{"compound": "pristine tungsten (110) substrate", "system": "O atom (in CO; bonded to C, and to W of the surface) of reacted tricarbonyl(1,3-cyclohexadiene)ruthenium (split into C8H8O2Ru (on W) and CO (on W)), coverage 0.88 per nm²", "method": "PBEsol ΔSCF on r2SCAN+rVV10 geometries", "remark": "not checked against measurements; other products may be lower", "core-level O 1s binding-energy shift (relative to O bonded to C in gaseous Ru(chd)(CO)3, after adding the adsorbate-free surface's work function) [eV]": -3.11}
{"compound": "a-InGaZnO₄ (cooling rate 270 K/ps)", "system": "O atom (of a hydroxyl; neighbours In at 2.22 Å (which has 6 O), In at 2.24 Å (3 O), Zn at 2.24 Å (5 O); H at 0.967 Å; 0.97 Å from the defect) at interstitial H (charge -1; as a hydroxyl; nearest metals Zn at 2.5 Å, In at 2.5 Å, In at 2.7 Å, Zn at 2.7 Å and Zn at 2.8 Å)", "method": "LAK ΔSCF on r2SCAN geometries", "remark": "a learned potential made the glass; the structure isn't a minimum in HSE06; it may ionize in a larger cell; metals trap two of the electrons, and in HSE06 such forms are almost never as stable as charge +1; includes a lasting rearrangement of the glass; without the cell's charged background, about 0.2 eV higher per unit of positive charge", "core-level O 1s binding-energy shift (relative to its element's mean in the defect-free film) [eV]": 1.16}
{"compound": "a-In–Ga–Zn–O with cation ratio In:Ga:Zn = 3:1:2", "system": "O atom (neighbours In at 2.09 Å (which has 5 O), In at 2.16 Å (6 O), In at 2.19 Å (6 O); 3.59 Å from the defect) at an O vacancy (charge +2; the missing O was bonded to 2 In and 1 Ga; nearest metals Ga at 2.4 Å, In at 2.6 Å, Ga at 3.2 Å, In at 3.3 Å and Zn at 3.4 Å)", "method": "HSE06 ΔSCF on r2SCAN geometries", "remark": "not checked against measurements; a learned potential made the glass; without the cell's charged background, about 0.2 eV higher per unit of positive charge", "core-level O 1s binding-energy shift (relative to its element's mean in the defect-free film) [eV]": -0.12}
{"compound": "m-zirconium oxide", "system": "arsenic-on-zirconium substitution, charge -1, atom: O with 1 As at 1.86 Å and 2 Zr at 2.13 to 2.14 Å, 1.9 Å from the defect", "method": "PBEsol ΔSCF on r2SCAN geometries", "remark": "such values missed their lab check", "core-level O 1s binding-energy shift (relative to the same site in the perfect crystal) [eV]": 0.41, "core-level O 1s binding-energy shift (relative to the mean over O's sites in the perfect crystal) [eV]": 0.18}
{"compound": "all-amorphous ZrO₂-on-Al₂O₃ stack", "system": "O atom (bonded to 4 Zr at 2.02 to 2.82 Å; 5.7 Å into the amorphous ZrO2 from the interface) in a stack", "method": "HSE06 ΔSCF", "remark": "atoms' shifts narrowly missed their lab check; one small model of the interface", "core-level O 1s binding-energy shift (relative to the mean line inside the amorphous ZrO2) [eV]": -0.25}
{"compound": "pristine platinum (111) substrate", "system": "O atom (in C9H9O3Ru; bonded to C; O-C 1.15 Å) of the adsorbed product of the step Ru(dmbd)(CO)3 → C9H9O3Ru* + H* (Ru(dmbd)(CO)3 dissociates at a C-H bond of one of the diene's methyls; dmbd = 2,3-dimethylbutadiene), coverage 0.94 per nm²", "method": "PBEsol ΔSCF on r2SCAN+rVV10 geometries", "remark": "not checked against measurements; the program warned about the relaxation's electronic state; the product may have lower forms; a charge-transfer final state, so the main line may lie higher", "core-level O 1s binding-energy shift (relative to O bonded to C in gaseous Ru(dmbd)(CO)3, after adding the adsorbate-free surface's work function) [eV]": -0.60}
{"compound": "H-terminated Si(100)-(2×1) (one H per dimer atom)", "system": "O atom (in C3CoNO4; bonded to C; one of 3 alike) of reacted Co(CO)3(NO) (inserted into a surface Si-Si bond), coverage 0.85 per nm²", "method": "PBEsol ΔSCF on r2SCAN+rVV10 geometries", "remark": "not checked against measurements; other products may be lower; less sure, as electrons probably drifted into a level that the hole pulls down", "core-level O 1s binding-energy shift (relative to O bonded to C in gaseous Co(CO)3(NO)) [eV]": -2.13}
{"compound": "pristine copper (111) substrate", "system": "O atom (in O3Ru; bonded to Ru) of the adsorbed product of the step RuO4 → RuO3* + O*, coverage 1.14 per nm²", "method": "PBEsol ΔSCF on r2SCAN+rVV10 geometries", "remark": "not checked against measurements; the product may have lower forms", "core-level O 1s binding-energy shift (relative to O bonded to Ru in gaseous RuO4, after adding the adsorbate-free surface's work function) [eV]": -4.77}
{"compound": "orthorhombic Hf0.5Zr0.5O2 between W(001) electrodes", "system": "O atom (bonded to 2 Hf at 2.03 to 2.08 Å and 1 W at 2.04 Å; 2.1 Å into the orthorhombic Hf0.5Zr0.5O2 from the electrode's outer plane that the polarization points towards) in a stack", "method": "PBEsol ΔSCF on r2SCAN geometries", "remark": "atoms' shifts narrowly missed their lab check; one small model of the interface; the shift's zero is unsure by a few tenths of an eV", "core-level O 1s binding-energy shift (relative to the mean line 3 to 5.5 Å from the metal in the orthorhombic Hf0.5Zr0.5O2) [eV]": -0.11, "initial-state part of the O 1s shift (relative to the mean line 3 to 5.5 Å from the metal in the orthorhombic Hf0.5Zr0.5O2) [eV]": 0.27, "final-state (screening) part of the O 1s shift (relative to the mean line 3 to 5.5 Å from the metal in the orthorhombic Hf0.5Zr0.5O2) [eV]": -0.38}
{"compound": "a-InGaO (In:Ga = 1:1)", "system": "O atom (of a hydroxyl; neighbours In at 2.24 Å (which has 6 O), In at 2.28 Å (5 O), In at 2.29 Å (6 O); H at 0.976 Å; 0.98 Å from the defect) at interstitial H (charge -1; as a hydroxyl; nearest metals In at 2.6 Å, In at 2.7 Å, Ga at 2.8 Å, In at 2.8 Å and In at 3.0 Å)", "method": "r2SCAN ΔSCF", "remark": "a learned potential made the glass; the structure isn't a minimum in HSE06; metals trap two of the electrons, and in HSE06 such forms are almost never as stable as charge +1; includes a lasting rearrangement of the glass; without the cell's charged background, about 0.2 eV higher per unit of positive charge", "core-level O 1s binding-energy shift (relative to its element's mean in the defect-free film) [eV]": 1.54}
{"compound": "alpha-aluminium oxide", "space_group": "R3̄c", "system": "complex formed by a magnesium-on-aluminum substitution and an oxygen monovacancy, charge -1, atom: O with 3 Al at 1.81 to 1.92 Å and 1 Mg at 1.96 Å, 2.0 Å from the defect", "method": "HSE06 ΔSCF on r2SCAN geometries", "remark": "such values missed their lab check", "core-level O 1s binding-energy shift (relative to the perfect crystal) [eV]": -0.94}
{"compound": "alpha-quartz SiO2", "space_group": "P3221", "system": "N on O's site next to Sn on Si's site, charge -1, atom: O with 1 Si at 1.59 Å and 1 Sn at 1.96 Å, 2.0 Å from the defect", "method": "PBEsol ΔSCF on r2SCAN geometries", "remark": "such values missed their lab check", "core-level O 1s binding-energy shift (relative to the perfect crystal) [eV]": -1.99}
{"compound": "monoclinic HfO₂(010) sandwiched between W(110) electrodes with 5.6 additional O atoms/nm²", "system": "O atom (bonded to 2 Hf at 2.09 to 2.21 Å and 2 W at 2.17 to 2.23 Å; 1.8 Å into the monoclinic HfO2(010) from the electrode's outer plane) in a stack", "method": "PBEsol ΔSCF on r2SCAN geometries", "remark": "atoms' shifts narrowly missed their lab check; one small model of the interface; the shift's zero is unsure by a few tenths of an eV", "core-level O 1s binding-energy shift (relative to the mean line 3 to 5.5 Å from the metal in the monoclinic HfO2(010)) [eV]": 0.03, "initial-state part of the O 1s shift (relative to the mean line 3 to 5.5 Å from the metal in the monoclinic HfO2(010)) [eV]": 0.61, "final-state (screening) part of the O 1s shift (relative to the mean line 3 to 5.5 Å from the metal in the monoclinic HfO2(010)) [eV]": -0.58}
{"compound": "monoclinic HfO2(010) between Mo(110) electrodes", "system": "O atom (bonded to 2 Mo at 2.15 to 2.27 Å and 2 Hf at 2.17 to 2.21 Å; 1.6 Å into the monoclinic HfO2(010) from the electrode's outer plane) in a stack", "method": "r2SCAN ΔSCF", "remark": "atoms' shifts narrowly missed their lab check; one small model of the interface; the shift's zero is unsure by a few tenths of an eV", "core-level O 1s binding-energy shift (relative to the mean line 3 to 5.5 Å from the metal in the monoclinic HfO2(010)) [eV]": -0.29}
{"compound": "all-amorphous Y₂O₃-on-SiO₂ stack", "system": "O atom (bonded to 2 Si at 1.61 to 1.63 Å with an angle of 121°; 5.8 Å into the amorphous SiO2 from the interface) in a stack", "method": "HSE06 ΔSCF", "remark": "atoms' shifts narrowly missed their lab check; one small model of the interface; includes this model's interface dipole", "core-level O 1s binding-energy shift (relative to the mean line inside the amorphous Y2O3) [eV]": 3.31}
{"compound": "amorphous In-Ga-Zn oxide (In:Ga:Zn = 1:3:6)", "system": "O atom (neighbours Ga at 1.91 Å (which has 3 O), Ga at 1.94 Å (4 O), Zn at 2.02 Å (4 O), Zn at 2.04 Å (5 O); 2.7 Å from the defect) at interstitial H (charge -1; as H on metal; nearest metals Ga at 1.6 Å, In at 2.4 Å, Zn at 2.9 Å, Ga at 2.9 Å and Ga at 3.0 Å)", "method": "HSE06 ΔSCF on r2SCAN geometries", "remark": "not checked against measurements; a learned potential made the glass; usually not the lowest form at this charge; without the cell's charged background, about 0.2 eV higher per unit of positive charge", "core-level O 1s binding-energy shift (relative to its element's mean in the defect-free film) [eV]": 0.80}
{"compound": "all-amorphous HfO₂-on-InGaZnO₄ stack", "system": "O atom (bonded to 3 In at 2.07 to 2.18 Å; 2.2 Å from the defect's centre; 4.3 Å into the amorphous InGaZnO4 from the interface) at an O vacancy (charge +2; 5.2 Å into the amorphous InGaZnO4 from the interface) in a stack", "method": "PBEsol ΔSCF on HSE06 geometries", "remark": "atoms' shifts narrowly missed their lab check; one small model of the interface; includes a wider rearrangement of the stack; atoms move off their sites", "core-level O 1s binding-energy shift (relative to the mean line inside the amorphous InGaZnO4 without the defect) [eV]": -0.26, "initial-state part of the O 1s shift (relative to the mean line inside the amorphous InGaZnO4 without the defect) [eV]": 0.09, "final-state (screening) part of the O 1s shift (relative to the mean line inside the amorphous InGaZnO4 without the defect) [eV]": -0.35}
{"compound": "Ru(0001), with a quarter layer of O in hcp hollows (2×2)", "system": "O atom (bonded to H and S; donating an H bond to O) of intact adsorbed MeSO3H, coverage 0.99 per nm²", "method": "r2SCAN ΔSCF on r2SCAN+rVV10 geometries", "remark": "not checked against measurements; at best metastable, as a reacted form is lower", "core-level O 1s binding-energy shift (relative to O bonded to H and S in gaseous MeSO3H, after adding the adsorbate-free surface's work function) [eV]": -2.01, "initial-state part of the O 1s shift (relative to O bonded to H and S in gaseous MeSO3H, after adding the adsorbate-free surface's work function) [eV]": 0.18, "final-state (screening) part of the O 1s shift (relative to O bonded to H and S in gaseous MeSO3H, after adding the adsorbate-free surface's work function) [eV]": -2.19}
{"compound": "beta-gallia", "space_group": "C2/m", "system": "complex formed by a carbon-on-oxygen substitution and a gallium interstitial, charge +1, on the Ga site with 4 O at 1.84 to 1.87 Å and the O site with 3 Ga at 1.84 to 1.94 Å, atom: O with 4 Ga at 1.90 to 2.05 Å, 2.0 Å from the defect", "method": "r2SCAN ΔSCF", "remark": "such values missed their lab check", "core-level O 1s binding-energy shift (relative to the same site in the perfect crystal) [eV]": 0.84, "core-level O 1s binding-energy shift (relative to the mean over O's sites in the perfect crystal) [eV]": 0.62, "initial-state part of the O 1s shift (relative to the same site in the perfect crystal) [eV]": 1.03, "final-state (screening) part of the O 1s shift (relative to the same site in the perfect crystal) [eV]": -0.19}
{"compound": "a-In–Ga–Zn–O with cation ratio In:Ga:Zn = 1:1:2", "system": "O atom (neighbours Zn at 1.96 Å (which has 4 O), In at 2.05 Å (4 O), In at 2.14 Å (5 O); 2.45 Å from the defect) at an O vacancy (charge +2; the missing O was bonded to 2 In and 1 Ga; nearest metals In at 2.2 Å, Ga at 2.5 Å, In at 2.5 Å, Zn at 3.4 Å and In at 3.9 Å)", "method": "LAK ΔSCF on r2SCAN geometries", "remark": "not checked against measurements; a learned potential made the glass; includes a lasting rearrangement of the glass; without the cell's charged background, about 0.2 eV higher per unit of positive charge", "core-level O 1s binding-energy shift (relative to its element's mean in the defect-free film) [eV]": -0.50}
{"compound": "amorphous In-Ga-Zn oxide (In:Ga:Zn = 5:1:6)", "system": "O atom (neighbours Zn at 1.89 Å (which has 4 O), Zn at 1.91 Å (4 O), Zn at 2.07 Å (3 O), In at 2.21 Å (7 O); 2.88 Å from the defect) at an O vacancy (charge 0; the missing O was bonded to 1 In and 3 Zn; nearest metals In at 1.5 Å, Zn at 1.5 Å, Zn at 2.4 Å, Zn at 2.9 Å and In at 3.5 Å)", "method": "LAK ΔSCF on r2SCAN geometries", "remark": "not checked against measurements; a learned potential made the glass; it may ionize in a larger cell", "core-level O 1s binding-energy shift (relative to its element's mean in the defect-free film) [eV]": 0.03}
{"compound": "SiO₂/Si(001) under 1.5% biaxial compressive strain", "system": "O atom (bonded to 2 Si at 1.62 to 1.65 Å with an angle of 131°; 3.1 Å from the defect's centre; 1.5 Å into the amorphous SiO2 from the interface) at a Si dangling bond (backed by three Si, a centre of the Pb family) (charge 0; spin moment 1 μB; 0.9 Å into the Si from the interface) in a stack", "method": "HSE06 ΔSCF", "remark": "atoms' shifts narrowly missed their lab check; one small model of the interface; the mean of any spin-split line", "core-level O 1s binding-energy shift (relative to the mean line inside the amorphous SiO2 without the defect) [eV]": -0.84}
{"compound": "monoclinic HfO2", "space_group": "P21/c", "system": "Sn on Hf's site next to interstitial F, charge -3, atom: O with 3 Hf at 1.99 to 2.89 Å, 1 Sn at 2.32 Å, 1 F at 2.39 Å and 1 O at 2.40 Å, 2.3 Å from the defect", "method": "r2SCAN ΔSCF", "remark": "such values missed their lab check", "core-level O 1s binding-energy shift (relative to the same site in the perfect crystal) [eV]": -1.45, "core-level O 1s binding-energy shift (relative to the mean over O's sites in the perfect crystal) [eV]": -1.69, "initial-state part of the O 1s shift (relative to the same site in the perfect crystal) [eV]": -1.20, "final-state (screening) part of the O 1s shift (relative to the same site in the perfect crystal) [eV]": -0.25}
{"compound": "a-InZnO (In:Zn = 1:3)", "system": "O atom (neighbours Zn at 1.98 Å (which has 4 O), Zn at 2.04 Å (4 O), Zn at 2.15 Å (5 O), In at 2.29 Å (5 O), Zn at 2.29 Å (5 O)), defect-free, quenched sample 2", "method": "HSE06 ΔSCF on r2SCAN geometries", "remark": "not checked against measurements; a learned potential made the glass", "core-level O 1s binding-energy shift (relative to its element's mean in the defect-free film) [eV]": -0.23}